Crystal; Space group; System; Method; Remark; Result; measured
interface-adjacent O vacancy in the SiO2/4H-SiC(11-20) heterostructure; -; within a-SiO2, 2.2 Å beyond interface 2, first shell of 2 Si; hybrid DFT (HSE06); "one site in one model; not converged with the cell's size; this method missed its lab check"; effective correlation energy U (negative for negative-U behavior), charge state +1 -2.13 eV; -
SiO2 in non-crystalline form; -; one Ar atom, lowest-energy interstitial site of one cell, centre 3.12 Å from the nearest pristine host atom, shortest contact with the host Ar···O 3.15 Å; rev-vdW-DF2 on r²SCAN+rVV10 geometries; "not checked against measurements; a learned potential made the glass"; ΔE_sol (free gas → dissolved state, negative if exothermic) -0.19 eV; -
Fd-3m Si with [Te_Si] = 1.5×10²¹ cm⁻³ (3.12% of lattice sites); -; periodically repeated neutral dopants, lattice constants fixed at the undoped r2SCAN values, no SOC; DFT (r2SCAN); not checked against measurements; Fermi energy above the conduction band edge for jellium doping of the pure host to the same electron density 0.523 eV; -
baddeleyite-type HfO2; -; pair made of substitutional fluorine on the oxygen site and an oxygen monovacancy, charge-state-specific ground-state geometry; DFT (r2SCAN); not checked against measurements; V_rel (q = 0) -0.4 Å^3; -
strontium-doped tetragonal HfO2 (space group P42/nmc) with Sr on 9.38% of its cation sites and compensating vacancies on 4.69% of its O sites; -; zero pressure, one Hf29Sr3O61 SQS; HSE06 on r²SCAN+rVV10 geometries; "not checked against measurements; the tetragonal cell is distorted, and is tetragonal only on average"; theoretical energy band gap (counting any defect levels) 5.90 eV; -
thermal ALD of NiSi2 on Si-terminated NiSi2(111) from NiCl2, then Si3H8; -; doses: 10 Pa for 2 s then 100 Pa for 10 s, with 5 s purges; a mean-field microkinetic model on optB88-vdW//rev-vdW-DF2 (worse than guessing on published processes); "this model missed its lab check; growth from the precursor alone may be false; some by-products' volatility is assumed; saturation is unsure, as dense layers rebuild the surface; self-limited growth; the amount may depend on the film's assumed reach"; "net growth per cycle of nickel at a deposition temperature of 200 °C 23 atoms/nm²; net growth per cycle of silicon at a deposition temperature of 200 °C 46 atoms/nm²; net growth per cycle of nickel at a deposition temperature of 300 °C 30 atoms/nm²; net growth per cycle of silicon at a deposition temperature of 300 °C 59 atoms/nm²"; -
an intermediate of the gas-phase ligand exchange Rh(CH2CHCH2)(CO)2 + SiH2Cl2 → RhCl(CO)2 + SiH2ClCH2CHCH2; -; singlet, whose only reacting bonds are the old Rh-C and the new Rh-Cl; ωB97M-V//ωB97X-D3(BJ); not checked against measurements; relative enthalpy at 298 K (vs. separated reactants) 18.6 kJ/mol; -
LiNbO3; R3c; LiNbO3-type structure, in tension along [0001], other stresses relaxed; DFT (r2SCAN); -; "bond distance r_Li–O (bond with the largest elongation, ε_tensile = 0%) 2.238 Å; bond distance r_Li–O (bond with the largest elongation, ε_tensile = 1%) 2.238 Å; bond distance r_Li–O (bond with the largest elongation, ε_tensile = 2.5%) 2.240 Å; bond distance r_Li–O (bond with the largest elongation, ε_tensile = 5%) 2.250 Å; bond distance r_Li–O (bond with the largest elongation, ε_tensile = 7.5%) 2.270 Å; bond distance r_Li–O (bond with the largest elongation, ε_tensile = 10%) 2.291 Å"; -
reaction 2 Al(CH3)3(g) + 5 MoO2Br2(g) → Mo(s) + 4 MoOBr2(g) + 2 AlBr(g) + 6 CO(g) + 9 H2(g); -; -; RPBE//rev-vdW-DF2; this method missed its lab check, putting depositions too far uphill; "ZPE-uncorrected reaction energy (electronic energies only) 18.76 eV; Gibbs free energy change at 200 °C for gaseous reactants and products each at 1 bar 7.87 eV; Gibbs free energy change at 300 °C for gaseous reactants and products each at 1 bar 5.99 eV; Gibbs free energy change at 400 °C for gaseous reactants and products each at 1 bar 4.10 eV"; -
amorphous InGaZnO4 of low density (5.53 g/cm³); -; "In atom (with a share of the trapped electrons; neighbours O at 2.06, 2.13, 2.29 and 2.40 Å; nearest metal In at 2.76 Å; 2.03 Å from the defect) at an O vacancy (charge 0; the missing O was bonded to 4 In; nearest metals In at 2.0 Å, In at 2.1 Å, In at 2.5 Å, In at 2.5 Å and Ga at 3.5 Å)"; DFT (r2SCAN); "such values missed their lab check, which had only other elements; a learned potential made the glass; the sign means little, as η is near 1"; "¹¹⁵In quadrupole coupling C_Q (eQV_zz/h) 265 MHz; quadrupolar asymmetry parameter ηQ 0.98"; -
2H-WSe2; -; substitutional hydrogen on the selenium site; DD-RSH-CAM; this method missed its lab check on levels; "ZPL energy for hole capture by the -1 charge state 1.03 eV; Franck–Condon shift for hole capture at charge -1 0.09 eV; average phonon energy ⟨ħω⟩ for hole trapping at a defect of charge -1 19 meV; lower-bound Huang-Rhys factor for capture of a hole by the defect with charge -1 4.7; classical hole capture barrier from the configuration coordinate diagram (initial charge -1) 2.44 eV; emission peak energy for radiative hole capture in charge state -1 0.94 eV"; -
surface step H2O* + I* ⟶ HI* + OH* on Al3Ti(110) terminated by Al; -; -; r²SCAN+rVV10//rev-vdW-DF2; not checked against measurements; reaction energy for separately adsorbed reactants and products 0.60 eV; -
one Ag atom on a freestanding ML h-BN membrane with a single B-site vacancy (V_B); -; -; RPBE on r²SCAN+rVV10 geometries; the same calculation in r2SCAN+rVV10 missed its lab check; "binding energy at the most stable site, relative to the free atom (positive = bound) 3.00 eV; transition-state energy for penetration relative to the free atom -1.70 eV; lowest-energy-site energy with respect to an adatom on the pristine monolayer -3.22 eV; energy relative to an adatom on the pristine sheet at the transition state for passing through -1.93 eV"; -
oxygen vacancy in amorphous Ga–Zn–O (Ga:Zn = 1:5); -; electron chemical potential at the CBM, ½O2 as the reservoir; DFT (r2SCAN); "a learned potential made the glass; not checked against measurements"; sample-to-sample standard deviation of the sum of the lowest formation energy and the long-range migration barrier, charge state +2 0.32 eV; -
peracetic acid oxidation of the Ge-H bond of the germanium model cluster GeH(GeH3)(OH)-H in water; -; microsolvated by 3 additional waters, 1 mol/L etchant, concerted oxidation; PBE0-D3(BJ)/SMD//B3LYP-D4; "this method missed its lab check; the change with temperature is unreliable; B3LYP-D4 and ωB97M-V disagree, so the saddle may be misplaced; ωB97M-V's barriers for Ge and SiGe are far above those from measured etch rates"; log10 of the reaction rate per bond in 1/s from the Eyring equation at 80 °C with 1 M etchant -2.3; -
gas-phase ion-pair formation e⁻ + Zr(MeCp)2Me(OMe) → Zr(MeCp)2(OMe)⁺ + CH3⁻ + e⁻; -; -; PBE0-D3(BJ)//ωB97X-D3(BJ); not checked against measurements; thermochemical threshold Eth(0 K) 7.89 eV; -
TaN; Fm-3m; -; DFT-PBEsol; in r2SCAN the structure is unstable, or nearly so, even before it's strained; unit-cell parameter a 4.377 Å; a = 4.336 Å (δ, NaCl type, 298 K)
amorphous Ga-Zn-O with Ga:Zn = 5:1; -; "Zn atom (neighbours O at 1.92, 1.92, 2.01 and 2.14 Å; H at 1.86 Å; nearest metal Ga at 2.88 Å; 1.86 Å from the defect) at interstitial H (charge 0; as H on metal; nearest metals Zn at 1.9 Å, Ga at 1.9 Å, Ga at 2.2 Å, Ga at 2.9 Å and Zn at 2.9 Å)"; HSE06 on r²SCAN geometries; "a learned potential made the glass; the isotropic part lacks core polarization; this form is never the stable one in HSE06"; "⁶⁷Zn isotropic hyperfine parameter A_iso -21.1 MHz; ⁶⁷Zn hyperfine principal value (smallest in magnitude) -11.2 MHz; ⁶⁷Zn hyperfine principal value (intermediate in magnitude) -24.4 MHz; largest-magnitude ⁶⁷Zn A-tensor principal component -27.8 MHz"; -
acid hydrolysis of the Ga–Sb bond in the GaSb cluster model Ga(OH)2(H2O)-SbH2 by aqueous H3O⁺; -; hydrolysis reaction, 3 additional explicit waters, etchant concentration 1 mol/L; ωB97M-V/SMD//B3LYP-D4; "this method missed its lab check; includes the metal's uptake of water; the metal may hold too few waters"; "Gibbs energy change ΔG for forming the prereaction complex from the separated reactants at 25 °C -13.9 kJ/mol; Gibbs energy of the first transition state relative to the separated reactants (3 H transfers, 25 °C) 83.5 kJ/mol; free-energy change at 25 °C from the separated reactants to the intermediate with the bond unbroken and no new group besides water on the metal 36.5 kJ/mol; Gibbs energy of the second transition state relative to the separated reactants (Ga-O forms and Ga-Sb breaks, 25 °C) 45.3 kJ/mol; ΔGPC relative to isolated reactants (T = 25 °C) 12.6 kJ/mol"; -
freestanding (011)-oriented antipolar Pbca ZrO2 thin film with a thickness of 12 cation layers; -; indices defined for lattice constants 10.1, 5.3, 5.1 Å, nothing adsorbed; PBEsol on r²SCAN+rVV10 geometries; not checked against measurements; "specific surface energy (mean of both faces) 1.62 J m⁻²; total energy relative to the bulk m-phase (P21/c) 352.0 meV per cation; polymorph energy of the bulk from which the slab was cut, measured from the monoclinic (P21/c) bulk 41.0 meV per cation; absolute difference in E_vac between the top and bottom surfaces 0.01 eV"; -
interstitial As at the Σ19 (331)[1-10] symmetric tilt grain boundary in diamond-cubic Si; -; most stable interstitial site, charge 0, one solute atom per 0.97 nm²; DFT (r2SCAN); not checked against measurements; solute binding energy relative to an interstitial site in bulk Si, negative if bound -2.00 eV; -
a-InGaZnO (In:Ga:Zn = 1:4:1); -; "O atom (neighbours Ga at 1.89 Å (which has 3 O), In at 2.15 Å (5 O), In at 2.15 Å (5 O), Ga at 2.25 Å (5 O); 2.53 Å from the defect) at an O vacancy (charge +1; the missing O was bonded to 1 In and 2 Ga; nearest metals Ga at 1.7 Å, In at 2.2 Å, Ga at 2.7 Å, In at 3.4 Å and Ga at 3.4 Å)"; DFT (r2SCAN); "a learned potential made the glass; this form is never the stable one in HSE06"; "s-orbital spin population in the atom's PAW sphere 0.010 electrons; p spin population ρp inside the atom's PAW sphere 0.060 electrons"; -
the reactant complex of the gas-phase reaction HfI4 + Si(NH2)(OSiH3)3 → Hf(NH2)I3 + SiI(OSiH3)3; -; "singlet; second reactant: a molecular model of an amino group on oxide; surface modeled: silicon oxynitride"; ωB97M-V//ωB97X-D3(BJ); not checked against measurements; relative enthalpy at 298 K (vs. separated reactants) -128.3 kJ/mol; -
gas-phase reaction CH3N(CH3)CH2CH2NCH2 → HN(CH3)2 + CH2CHNCH2; -; -; transition-state theory on ωB97M(2)//PBE0-D3(BJ) with Lindemann falloff; the same calculation in ωB97M-V missed its lab check on main-group rates; log10 k(T, p) in s⁻¹ for T = 300 °C, p = 100 Pa, bath gas N2 -8.0; -